Calculated properties

* Mo2STe3 (P3m1, trigonal), +1% (0001) biaxial strain: GLLB-SC (remark: doubtful: the gap is so narrow that the bands may be inverted) hole mass (harmonic mean over directions) 1.088 m_e